First-principles data

[r2SCAN meta-GGA] CuBa2O4 (space group I4/mmm), (001) surface, film 12.8 angstroms in thickness: surface energy σ = 0.39 J m-2
[r2SCAN meta-GGA] Y6GeP2Se3 (space group P-1), neutral Se vacancy (site 2 of 2), 36-atom cell: electronic DOS in a window of about ±0.4 eV centered on the Fermi energy = 0.294 states/eV per atom